DFT results

amorphous In-Ga-Zn oxide (In:Ga:Zn = 1:4:1), Ga atom (with a share of the trapped electrons; neighbours O at 1.92 and 2.04 Å; nearest metal Zn at 2.68 Å; 2.22 Å from the defect) at an O vacancy holding one H (charge -1; as H on metal; the missing O was bonded to 1 In, 2 Ga and 1 Zn; nearest metals Zn at 2.1 Å, In at 2.2 Å, Ga at 2.2 Å, Ga at 2.8 Å and Zn at 3.1 Å)
functional: LAK on r2SCAN geometries
remark: such values missed their lab check; a learned potential made the glass; it may ionize in a larger cell; metals trap two of the electrons, and in HSE06 such forms are almost never as stable as charge +1; the sign means little, as η is near 1
⁷¹Ga C_Q: 34.3 MHz
EFG asymmetry parameter η: 0.95